RPBE gives C at the coincidence-site-lattice interface Ru(0001)/bcc Ta(110) (0.76 nm² of interface per solute atom, supercell with 6:5 surface cells, rotation angle 19.5°, in-plane strains in Ta of 0.2% and -1.8%) (remark: not checked against measurements; an idealized interface, with no sites tried inside the Ta) a lowest segregation energy, referenced to an interstitial site in bulk Ru (negative values favour segregation) of -1.61 eV. r2SCAN+rVV10//rev-vdW-DF2 gives solid Ni(tmeda)(C8H4F3O2S)2 (C8H4F3O2S has SMILES O=C(C=C([O-])C(F)(F)F)c1cccs1) (molecular crystal, SG P21/c, 4 f.u./primitive cell) (remark: the same calculation in rev-vdW-DF2 missed its lab check on differences between like compounds) a static energy of sublimation ΔE_sub, phonons and molecular vibrations excluded of 172.3 kJ/mol and a ΔH_sub(298 K) estimated as ΔE_static − 2RT of 167.4 kJ/mol. B2GP-PLYP-D3(BJ)//ωB97X-D3(BJ) predicts that the gas-phase ion-pair formation e⁻ + AsH2(NEt2) → AsH(NEt2)⁺ + H⁻ + e⁻ (remark: not checked against measurements) has a thermochemical reaction threshold ΔE(0 K) of 8.69 eV. HSE06 on r2SCAN geometries gives an O atom (bonded to 2 Ga and 1 Zn; 3.53 Å from the defect) at an O vacancy holding one H (charge -1; as H on metal; the missing O was bonded to 1 In, 1 Ga and 1 Zn; nearest metals Ga at 1.7 Å, In at 2.1 Å, Zn at 2.5 Å, Ga at 2.9 Å and Ga at 3.1 Å) in amorphous mixed oxide of indium, gallium and zinc in the atomic proportions 1:2:1 (remark: such values missed their lab check; a learned potential made the glass; it may ionize in a larger cell; metals trap two of the electrons, and in HSE06 such forms are almost never as stable as charge +1) a ¹⁷O quadrupolar coupling constant C_Q of 5.28 MHz. r2SCAN-D4//ωB97X-D3(BJ) gives the product complex of the gas-phase reaction Si(CH3)3(N(CH3)2) + Si(OH)3(Si(OH)3) → Si(CH3)3(Si(OH)3) + Si(OH)3(N(CH3)2) (singlet; second reactant: a molecular model of an oxygen vacancy, which is an Si-Si bond; surface modeled: silica) (remark: not checked against measurements) an enthalpy change from the free reactants at 298 K of -76.9 kJ/mol. r²SCAN predicts that layered hexagonal Al₀.₆₇Sc₀.₃₃N doped with 4.17 cat% Y, held flat (fully relaxed Al₃₀Sc₁₆Y₂N₄₈ supercell, one special quasi-random structure) (remark: not checked against measurements) has an a lattice parameter of 3.460 Å and a lattice constant c of 4.342 Å. r²SCAN predicts that an O atom (bonded to 4 Zn; 3.71 Å from the defect) at interstitial H (charge -1; as a hydroxyl; nearest metals Zn at 2.3 Å, Zn at 2.5 Å, Ga at 2.6 Å, Zn at 2.6 Å and Ga at 2.7 Å) in a-InGaZnO₄ (remark: such values missed their lab check; a learned potential made the glass; metals trap two of the electrons, and in HSE06 such forms are almost never as stable as charge +1) has a ¹⁷O quadrupolar coupling constant C_Q of -1.89 MHz and a ηQ of 0.88. GGA-PBEsol predicts that the Σ53 (6-41)[11-2] symmetric tilt grain boundary in fcc Al (remark: not checked against measurements) has an interfacial work of separation of 1.84 J/m2.